Simulation summary

## Al-on-Zn substitutional defect near the amorphous Al2O3/amorphous InGaZn4O7 heterointerface, 2.3 Å from interface 1 on the amorphous InGaZn4O7 side
DFT-r2SCAN results
remark: one site in one model; shallow levels aren't counted
lowest-formation-energy charge state across the whole amorphous InGaZn4O7 band gap: 1 e